Simulation summary

| formula | space group | system | theory | remark | result | measured |
|---|---|---|---|---|---|---|
| B₂Si₁₃Sn₁₅ | P1 | middle pair | PBEsol | - | calculated gap between filled and empty levels 0.000 eV | - |
| W₃S₄Se₂ | Cm | - | PBE | - | hole mass (harmonic mean over directions) 0.690 m_e | - |
| Ba2ZnGe2O7 | P-421m | - | r²SCAN | - | calculated widest gap near the Fermi level 3.722 eV; calculated gap between filled and empty levels 3.722 eV | - |
| Al₃Ni (11-20) surface | R-3m | 8.4 Å thick | PBEsol | - | mean distance to the nearest neighbour 2.476 Å; distance between the film's outermost nuclei 7.068 Å; shortest distance between two atoms 2.304 Å | - |
| LiCu2Cd | P63/mmc | (10-10) surface, 11.0 Å film | PBEsol | - | density of states within about 0.2 eV of the Fermi level 0.335 states/eV per atom | - |
| Ru₂MoNb | P4/mmm | manganese substitutional on niobium, substitution level 1/8 | PBE | - | density of states within about 0.4 eV of the Fermi level 0.989 states/eV per atom | - |
| omega-phase Zr (0001) surface | - | 8.3 Å thick | PBEsol | - | surface energy 2.21 J/m2 | Zr (α (hcp), P63/mmc): mean surface energy 1.9 J/m² |
| Al₂Ga₂InAs₅ (11-20) surface | R3m | 8.1 Å thick | LDA | - | ionization energy 5.17 eV | - |
| AlGa₂As₂Sb (100) surface | I-4m2 | 8.4 Å thick | r²SCAN | doubtful: it includes the strain energy of another functional's geometry | surface energy 0.67 J/m2 | - |
| HfTiSe2Te2 | P2/m | sheet, 2 layers | PBE+D3(BJ) | doubtful: the k-mesh, or the interpolation on it, may be too coarse | density of states within about 0.2 eV of the Fermi level 0.272 states/eV per atom | - |
| RhRu (100) surface | C2 | 12.6 Å thick | r²SCAN | - | density of states within about 0.2 eV of the Fermi level 1.081 states/eV per atom | - |
| BiSbSe₃ | - | ultrathin sheet | HSE06 | - | ionization energy 6.01 eV | - |
| h-MgO (11-20) surface | - | 3.5 Å thick | PBE | - | ionization energy 5.52 eV | MgO (Fm-3m): ionisation energy 9.1 eV (UPS) |
| CrZrCN | P3m1 | - | HSE03 | - | calculated band gap 0.00 eV | - |
| Ir₂TiWO₈ (010) surface | Immm | 9.7 Å thick | PBEsol | - | work function 5.51 eV | - |
| orthorhombic K₃SbS₄ | - | - | PET-OMat-S+D3(BJ) (machine-learned potential) | - | formation energy -1.01 eV/atom | - |
| AlGaInAs₃ (11-20) surface | P3m1 | 4.2 Å thick | PBE | - | mean distance to the nearest neighbour 2.464 Å; distance between the film's outermost nuclei 2.890 Å; shortest distance between two atoms 2.419 Å | - |
| MoNbZr₂N₄ | Pmm2 | lead substitutional on niobium, substitution level 1/4 | LDA | - | lattice constant a 3.032 Å; lattice constant b 5.504 Å; lattice constant c 5.270 Å; mean distance from the doped site to its 6 nearest neighbours 2.459 Å; change in volume per atom 2.828 % | - |
| HfTiCN | R3m | neutral oxygen in an interstitial position, 28 atoms per supercell, pure elements as reference | WC | doubtful: it includes the strain energy of another functional's geometry | formation energy 0.48 eV | - |
| GaAlIn₄As₆ | Cm | - | B3LYP | - | calculated band gap 1.21 eV | - |
| zinc-blende BeSe | F-43m | neutral hydrogen in an interstitial position, 54-atom simulation cell | mBJ | doubtful | net spin moment of the cell 1 μB | - |
| SiGe₃ (11-20) surface | P3m1 | 4.0 Å slab, dangling bonds saturated with H | PBE | - | distance between the film's outermost nuclei other than H 1.970 Å; shortest distance between two atoms other than H 2.402 Å | - |
| MoZrN₂ | P-6m2 | - | LDA | - | density of states within about 0.2 eV of the Fermi level 0.545 states/eV per atom; mean Fermi velocity 2.599 10⁵ m/s | - |
| As₃P | R-3m | - | PBEsol | - | volume 19.6 Å³/atom | - |